Calculated properties

transition-state theory on optB88-vdW//r²SCAN+rVV10 gives the reaction O-H* + Al(iBu)3 → O-Al(iBu)2* + isobutane (Al(iBu)3 = triisobutylaluminium) on amorphous SiO2 surface with an OH density of 4.1 nm⁻² (cell footprint 1.45 nm², gas pressure set to 10 Pa) (remark: r2SCAN+rVV10 missed its lab check on sticking probabilities; one patch of a glass that a learned potential made; the adsorbed and transition states count from slightly different forms of the surface; the reference surface relaxed to a lower form; the slab has a lower form) a log10 of the net rate per site in s⁻¹, ignoring competing reactions (150 °C) of 4.3, a log10 of the net rate per site in s⁻¹, ignoring competing reactions (250 °C) of 4.2, a log10 of the net rate per site in s⁻¹, ignoring competing reactions (350 °C) of 4.2 and a log10 of the net rate per site in s⁻¹, ignoring competing reactions (450 °C) of 4.1.